{"compound": "wurtzite zinc monoselenide", "method": "r2SCAN+D3(BJ)", "mean electron mass [m_e]": 0.13, "measured": "ZnSe (zincblende, F-43m): electron mass 0.145 m_e (300 K)"}
{"compound": "Ga4Al2P3As3", "space_group": "P3m1", "system": "-1% uniaxial strain along [11-20]", "method": "PBEsol", "mean electron mass [m_e]": 0.12}
{"compound": "cubic perovskite caesium magnesium fluoride", "method": "PBEsol", "mean electron mass [m_e]": 0.43}
{"compound": "lead(II) selenite (PbSeO₃)", "system": "2D sheet, +3% in-plane biaxial strain", "method": "WC", "mean electron mass [m_e]": 1.01}